Simulation summary

| formula | symmetry | method | formation energy from the elements [eV/atom] | measured |
|---|---|---|---|---|
| CuI | P42/mnm | r2SCAN+rVV10 | -0.14 | CuI (F-43m): formation enthalpy = -67.78 kJ/mol (298 K) |
| AlBe4Ni | F-43m | BEEF-vdW | -0.29 | - |
| PdSb2F14 | P-1 | r2SCAN+rVV10 | -2.07 | - |
| PtSiZr | F-43m | r2SCAN | -1.14 | - |
| CaPd6Bi | Fm-3m | r2SCAN | -0.42 | - |
| CoAs | Pnma | r2SCAN | -0.19 | formation enthalpy = -40.6 kJ/mol, or -0.21 eV/atom (298.15 K) |
| GeLi2O3 | C2/m | r2SCAN | -2.13 | - |
| TcCoAl4 | P6222 | r2SCAN | -0.45 | - |
| Th3Cu4Sn4 | Immm | PBEsol | -0.42 | - |
| Pt3Rb2Tl5 | Fmmm | r2SCAN | -0.22 | - |
| Al2Sr | P4/nmm | r2SCAN | -0.28 | - |
| CrICl | Pmmn | r2SCAN+rVV10 | -0.97 | - |